Computed values

CdNiAlO4 [C2/c] by r2SCAN+U → theoretical E_g 0.54 eV
NaBiTc2O6 [R3] by HSE06 → theoretical E_g 2.14 eV
SnFr3Br5 [Pnma, #62] by HSE06 → theoretical E_g 3.84 eV
LuLaSe3 [Cmcm, #63] by vdW-DF3-opt2 → theoretical E_g 0.39 eV
AgAsF6 [R-3, #148] by r2SCAN → theoretical E_g 2.90 eV
KMn4AsS3 [Cmcm] by r2SCAN → theoretical E_g 1.51 eV
Rb5I4Br [P-6m2] by HSE06 → theoretical E_g 4.87 eV
BeH2B2O5 [C2] by r2SCAN0 → theoretical E_g 7.70 eV